We ran r2SCAN+rVV10 on ZrGe2S5Te (space group #8) and found that its avg. distance from Ge to its 6 NNs is 2.604 Å and its avg. distance from Zr to its 6 NNs is 2.646 Å.
We ran r2SCAN meta-GGA on Ir2Si3Ge (space group #6) and found that its avg. distance from Ge to its 6 NNs is 2.623 Å and its avg. distance from Si to its 6 NNs is 2.564 Å.
We ran r2SCAN meta-GGA on Ta4Ge3P (space group C2) and found that its avg. distance from Ge to its 6 NNs is 2.626 Å and its avg. distance from P to its 6 NNs is 2.565 Å.
We ran r2SCAN+D3(BJ) on Pd2SiGeS8 (space group #2) and found that its avg. distance from Ge to its 6 NNs is 2.392 Å.